Simulation summary

tetragonal Cs2ZnCl5 [No. 123] by r2SCAN -> average DOS within approximately ±0.4 eV of the Fermi level 1.194 states/eV per atom
rhombohedral CrCl3 [R-3], sheet, 2 layers by HSE06 -> electron affinity (EA) 4.5 eV
hexagonal CrCo3 [No. 194], (0001) facet, slab thickness = 7.8 Å by TM (remark: doubtful) -> calculated bandgap energy 0.0 eV
tetragonal Mn2FeAl3 [No. 123], lead atom occupying an aluminum lattice site (13-fold site), substitution level 1/12 by r2SCAN -> average DOS within approximately ±0.4 eV of the Fermi level 0.621 states/eV per atom, spin polarisation near the Fermi level -29.29 %, cell spin magnetic moment 24.95 μB, largest on-site spin moment 3.352 μB
hexagonal Co2Pd [No. 189], (10-10) facet, slab thickness = 7.8 Å by PBEsol -> electron work function 4.6 eV
hexagonal MgRu6As4 [No. 187] by rev-vdW-DF2 -> average DOS within approximately ±0.4 eV of the Fermi level 0.665 states/eV per atom
NiBiSe [P213], (001) surface, 12.3 Å film by r2SCAN+rVV10 -> surface formation energy 0.7 J/m^2
In4NAs2Sb [R3m], neutral In-on-As antisite (site 1 of 2), 32-atom cell by LDA -> average DOS within approximately ±0.4 eV of the Fermi level 0.191 states/eV per atom
monoclinic Ca3Pd7Ag2 [No. 12], neutral calcium vacancy defect (16-fold site), 36-atom supercell, elemental reference states by r2SCAN -> energy of formation 3.1 eV
orthorhombic Lu2SnGeO7 [No. 74] by HSE03 (remark: doubtful: it includes the strain energy of another functional's geometry) -> formation energy referenced to the Fd-3m phases of Lu2Sn2O7 and Lu2Ge2O7 3.511 meV/atom
cubic Ti4Ni5Ag3Al4 [No. 215] by HSE06 -> V/N 14 Å^3/atom
Ba2TiSnO6 [Fm-3m], V substituting for Sn, 1 in 4 by MGGAC -> calculated width of the largest electronic gap close to EF 1.674 eV, calculated HOMO-LUMO energy gap ΔEHL 1.036 eV